Compound & Symmetry & Theory & Result \\
\hline
lanthanum scandium nitride (LaSc$_{3}$N$_{4}$) & P4/mmm, tetragonal & r²SCAN & DOS within ~0.2 eV of E$_{F}$ 0.126 states/eV per atom \\
hafnium titanium silicide (HfTiSi) & Fmmm, orthorhombic & PBEsol & DOS within ~0.2 eV of E$_{F}$ 0.509 states/eV per atom; Hill shear modulus 100.6 GPa; Hill-averaged Young's modulus 245.4 GPa; Drude ħω_p (rms average over x, y and z) 3.112 eV; (ρλ)_avg over directions 19.29 10⁻¹⁶ Ω m²; Poisson's ratio (Voigt–Reuss–Hill average) 0.219 \\